Calculated properties

We ran r²SCAN+rVV10 on anatase TiO2 with 1 In for Ti and 1 Ta for Ti in 16 formula units (lowest arrangement found, stress-free, space group Pm, the ideal anatase cell's axes a ≤ b) (remark: not checked against measurements; functionals disagree on whether it's polar; includes local shifts around the defects) and found that its mean Ti polar displacement along the a axis is 0.004 Å, its average Ti polar off-centering along b is 0.000 Å, its mean Ti polar displacement along the c axis is 0.001 Å and its polarization P from ionic displacements and formal charges is 0.8 μC/cm2.
We ran DFT-LDA on rutile TiO₂ with 1 Ti replaced by Bi and 1 interstitial hydrogen in a supercell of 16 formula units (lowest arrangement found, stress-free, space group P1, the ideal rutile cell's axes a ≤ b) (remark: not checked against measurements; the rutile cell can't hold a distortion that may lower it; functionals disagree on how polar it is; undoped rutile TiO2 comes out much too soft; includes local shifts around the defects) and found that its mean Ti polar displacement along the a axis is 0.014 Å, its average Ti polar off-centering along b is 0.012 Å and its mean Ti polar displacement along the c axis is 0.012 Å.
When (Y, Cl) co-doped rutile TiO₂ with 1 Y replacing Ti and 1 Cl replacing O in 16 formula units (lowest arrangement found, stress-free, space group Cm, the ideal rutile cell's axes a ≤ b) is calculated with r²SCAN+rVV10 (remark: not checked against measurements; the rutile cell can't hold a distortion that may lower it; undoped rutile TiO2 comes out much too soft; includes local shifts around the defects), the mean Ti polar displacement along the a axis is 0.081 Å, the average Ti polar off-centering along b is 0.081 Å and the mean Ti polar displacement along the c axis is 0.011 Å.
When TiO₂ in the rutile structure with Ti partially replaced by Sc and V (1 and 1, respectively, in 16 formula units) (lowest arrangement found, stress-free, space group Cm, the ideal rutile cell's axes a ≤ b) is calculated with DFT (PBEsol) (remark: not checked against measurements; undoped rutile TiO2 comes out much too soft; includes local shifts around the defects), the mean Ti polar displacement along the a axis is 0.003 Å, the average Ti polar off-centering along b is 0.003 Å and the mean Ti polar displacement along the c axis is 0.026 Å.